Simulation summary

Crystal, Space group, System, Method, Remark, WF [eV], observed
Nb2IrCo3, "P6_3/mmc, No. 194", "(10-10) slab, t_film = 8.2 Å", HSE12s, "doubtful: the cells may be in different spin or electronic states, so their differences needn't come from the stated change", 4.13, -
Ca6O5F, "C2/m, No. 12", "(010) slab, t_film = 15.2 Å", r2SCAN+D3(BJ), -, 2.99, -
Ti3TaSn2, "P-3m1, No. 164", "(10-10) slab, t_film = 16.1 Å", DFT-PBEsol, -, 4.21, -
Pt3Au2, -, "(0001) film, about 12 Å thick ({111} on the underlying cubic axes), with Cu for the outermost Pt", DFT-r2SCAN, -, 4.74, -
Sc3FeC4, Immm, "(100) surface, 5.0 Å film", r2SCAN+rVV10, -, 3.75, -
W2ReS6, Cm, "sheet, 1 layer", rev-vdW-DF2, -, 4.25, -
LuRhSn, P-62m, "(10-10) surface, 19.5 Å film", DFT-r2SCAN, -, 3.87, -
K2Ni3S4, "Fddd, No. 70", "(010) slab, t_film = 9.9 Å", DFT-HSE06, doubtful, 4.16, -
MgZrSb, -, "(100) surface slab, thickness: approx. 11 Å, indexing: ordered cell, substitution: Cd for outermost Mg", DFT (LDA), -, 4.09, -
BaInP, "Pnma, No. 62", "(100) slab, t_film = 7.6 Å", SG4, -, 3.13, -
SrAu4ZnIn, "I-4m2, No. 119", "(100) slab, t_film = 3.5 Å", DFT-r2SCAN, doubtful, 4.86, -
Hf5TaC6, -, "(010) film, about 15 Å thick ({110} on the underlying cubic axes), with Ge for the outermost C", DFT-PBEsol, -, 4.87, -
face-centered cubic Zr, -, "(110) slab, t_film = 4.7 Å", HISS, -, 3.14, Zr (P63/mmc): work function 4.1 eV (thermionic emission)
Ti3CN2, P4/nmm, "(001) surface, 12.7 Å film", BEEF-vdW, -, 4.19, -
Ag5Cu3, "R3m, No. 160", "(11-20) slab, t_film = 7.0 Å", r2SCAN+SOC, -, 4.17, -
Ti2Ni3Si4, "Cmce, No. 64", "(110) slab, t_film = 4.7 Å", DFT-r2SCAN, -, 4.72, -